With PBEsol, we obtain for the (0 1 0) facet of yttrium scandium nitride (Y2Sc3N5) (space group Immm) (9.4 Å film) an EA of 3.04 eV.

Calculations on Zr substituting for Ti in TiCo2NiSi5 (space group Imm2) (1 in 4) with PBEsol yield a substitutional energy of 0.64 eV.